RPBE ΔSCF on r2SCAN+rVV10 geometries predicts that an F atom (bonded to C) of intact adsorbed CF2 on Ru(0001) surface with a 1/4 ML p(2×2) oxygen adlayer in hcp hollow sites (coverage 0.99 × 10¹⁴ cm⁻²) (remark: not checked against measurements; at best metastable, as a reacted form is lower) has a BE(F 1s) + Φ(adsorbate-free surface) − BE(F 1s, F bonded to C in CF2 gas) of -4.44 eV.

PBEsol ΔSCF on r2SCAN+rVV10 geometries gives an F atom (bonded to Si; one of 2 alike) of intact adsorbed SiF4 on hydroxyl-covered anatase TiO2(001) with a terminal OH density of 4.7 × 10¹⁴ cm⁻² (coverage 0.78 × 10¹⁴ cm⁻²) (remark: not checked against measurements; the real surface's full reconstruction is left out) a F 1s core-level shift (CLS) from the line of F bound to Si in gas-phase SiF4 of -2.52 eV.

PBEsol ΔSCF on r2SCAN geometries gives substitutional Y on the Al site paired with substitutional F on the O site in alpha-aluminum(III) oxide (charge -1, atom: F with 1 Al at 1.72 Å and 1 Y at 2.14 Å, part of the defect) (remark: such values missed their lab check, which had only other elements) a F 1s BE shift referenced to the fluorine-on-oxygen defect with charge +1 of -3.47 eV.

HSE06 ΔSCF on r2SCAN+rVV10 geometries gives an F atom (in FXe; bonded to Xe) of reacted XeF2 (split into FXe (on O) and F (on Zn)) on fluorinated w-ZnO(10-10), 11.9 F nm⁻² (coverage 0.75 × 10¹⁴ cm⁻²) (remark: not checked against measurements; the surface is metastable, as it has a lower form; other products may be lower; less sure, as electrons probably drifted into a level that the hole pulls down) a F 1s core-level shift (CLS) from the line of F bound to Xe in gas-phase XeF2 of -1.10 eV.

RPBE ΔSCF on r2SCAN+rVV10 geometries gives an F atom (bonded to C; one of 5 alike) of intact adsorbed hexafluorobutadiene on Ir(111), with a quarter layer of O in fcc hollows (2×2) (coverage 0.98 per nm²) (remark: not checked against measurements; at best metastable, as a reacted form is lower; a bond of the surface opens) a ΔE_B(F 1s) + Φ(adsorbate-free surface), relative to the average over 5 F bonded to C in gaseous C4F6 of -2.67 eV.

r2SCAN ΔSCF on r2SCAN+rVV10 geometries predicts that an F atom (in HF; bonded to H; accepting 2 H bonds from N, donating an H bond to N) of reacted ClF3 (split into ClF2 (with no bond to the surface) and F (on H)) on AlN(0001) slab with a mixed top termination of 75% Al–NH2 and 25% Al–NH3 (coverage 1.00 × 10¹⁴ cm⁻²) (remark: not checked against measurements; the slab has an unscreened polarization field; other products may be lower) has a F 1s binding energy shift with respect to the mean F bonded to Cl in the free ClF3 molecule (3 atoms) of -5.69 eV, a ΔE_IS(F 1s) relative to F bonded to Cl in gaseous ClF3, averaged over 3 such F atoms of -4.84 eV and a final-state component of the F 1s core-level shift (CLS) vs. F bonded to Cl in gas-phase ClF3, mean of 3 such atoms of -0.85 eV.

HSE06 ΔSCF on r2SCAN+rVV10 geometries predicts that an F atom (bonded to Si; accepting an H bond from N) of intact adsorbed SiF4 on aminated m-HfO2(001) with 3.8 bridging NH2/nm² and 3.8 bridging OH/nm² (coverage 0.95 × 10¹⁴ cm⁻²) (remark: not checked against measurements; the surface is metastable, as it has a lower form) has a F 1s core-level shift (CLS) from the line of F bound to Si in gas-phase SiF4 of -3.78 eV.

r2SCAN ΔSCF on r2SCAN+rVV10 geometries predicts that an F atom (bonded to Si, and to Mo of the surface) of intact adsorbed SiF2 on adsorbate-free Mo(110) (coverage 0.89 × 10¹⁴ cm⁻²) (remark: not checked against measurements) has a BE(F 1s) + Φ(adsorbate-free surface) − BE(F 1s, F bonded to Si in SiF2 gas) of -3.29 eV, a F 1s BE shift, initial-state part (adsorbate-free surface WF added, reference: F bonded to Si in gas-phase SiF2) of 0.11 eV and a F 1s BE shift due to final-state effects, referenced to F bound to Si in SiF2 vapor (WF of the adsorbate-free surface added to the BE) of -3.40 eV.